Calculated properties

Crystal  Symmetry  Case  Method  Result
Ca3PbF8  P4/mmm  Au atom occupying a Pb lattice site, sublattice concentration 1/4  DFT-PBE  length of lattice vector a 3.950 angstrom; c 11.33 angstrom; avg. dopant–NN distance (8 neighbors) 2.456 angstrom; relative change in mean atomic volume -1.329 %
Sr2FeCoO6  Fm-3m  -  DFT (LDA)  length of lattice vector a 7.459 angstrom